Computed values

Compound & Symmetry & Case & Theory & Remark & Surface formation energy [J/m²] \\
\hline
Sc3Cu4Si2 (10-10) & P-62m & 11.0 Å film & PBEsol & - & 1.98 \\
hafnium oxide (010) & C2/m & 11.8 Å film & WC & doubtful: it includes the strain energy of another functional's geometry & 1.56 \\
UPTe (100) & I4/mmm & 8.0 Å film & PBEsol & - & 1.00 \\
V7Ru & I4/mmm & (100) surface, 6.3 Å film & PET-OMat-S (machine-learned potential) & - & 2.64 \\
PdSbF6 (001) & Fm-3m & 4.2 Å film & PBEsol & - & 0.09 \\
Co2Pt5Ni3 (100) & C2/m & 4.1 Å film & PBEsol+SOC & - & 2.55 \\
InAl4P5 (100) & I-4 & 13.1 Å film & r²SCAN+D3(BJ)-ATM & - & 1.84 \\
Pb3SeTe2 (010) & C2/c & 6.7 Å film & HISS & doubtful: it includes the strain energy of another functional's geometry & 0.53 \\
Pb2Sn2S3Te (100) & P-1 & 13.8 Å film & r²SCAN+rVV10 & doubtful: the cells may differ in a second way, such as a distortion that only some of them made, so their differences needn't come from the stated change & 0.41 \\
CaZrP2 & R3m & (11-20) surface, 7.6 Å film & LDA & doubtful: it includes the strain energy of another functional's geometry & 1.24 \\
Rb2PdBr4Cl2 & I4/mmm & (101) surface, 11.8 Å film & r²SCAN+rVV10 & - & 0.18 \\
Cd2Hg3S3Se2 (010) & Imm2 & 8.5 Å film & HSE06 & - & 0.23 \\